DFT results

A two-dimensional (2D) nanosheet of BiGeSbTe4 [No. 160] (1 layer) was studied in rev-vdW-DF2, where its formation energy equals -0.09 eV per atom.
ordered TiGe0.5Si1.5 [No. 3] was studied in r²SCAN, where its density of states within about 0.4 eV of the Fermi level equals 0.332 states/eV per atom.
Al3Cu2 [No. 164] was studied in GGA-PBEsol, where its density of states within about 0.2 eV of the Fermi level equals 0.252 states/eV per atom.
AlB3Ga2N3P3 [No. 189] was studied in PBE+D3(BJ) (remark: doubtful: the gap is so narrow that the bands may be inverted), where its mean electron effective mass equals 0.11 electron masses.
Within DFT-LDA, Mo3ReS5Te2Se [Pm] (remark: doubtful: it includes the strain energy of another functional's geometry) is found to have a formation energy of -0.67 eV per atom.
Within r²SCAN, neutral Ag on the Au site in AgAuO [No. 67] (24-atom cell) is found to have a calculated widest gap near the Fermi level of 0.736 eV and a calculated gap between filled and empty levels of 0.736 eV.
A neutral Ga-on-Al antisite in Ga2AlAs3 [P3m1] (24-atom cell, from the pure elements) was studied in SCAN (remark: doubtful: it includes the strain energy of another functional's geometry), where its formation energy equals 0.45 eV.
Within B3PW91, AlAs3GaIn2Sb [No. 6] (remark: doubtful: the step to a band edge, which was taken from another method's bands, may not hold here) is found to have a calculated band gap of 0.00 eV.
The (110) surface of bcc Fe [Im-3m] (7.9 Å film) was studied in RPBE, where its work function equals 4.65 eV. Experimentally, it has a work function of 5.05 eV (bcc, single crystal, (110) face).
Cd on the Mg site (site 1 of 2) in ordered Mg0.5Zn0.5O [No. 156] (1 in 8) was studied in PET-MAD-S 1.6 (machine-learned potential), where its substitution energy equals 3.58 eV.
A (010)-oriented surface of BeCd4Se2Te3 [No. 8] (4.3 Å film) was studied in HSE06@PBE, where its calculated band gap equals 2.86 eV.
The (11-20) surface of Hf3NbC4 [R-3m] (8.1 Å film) was studied in r²SCAN, where its work function equals 3.58 eV.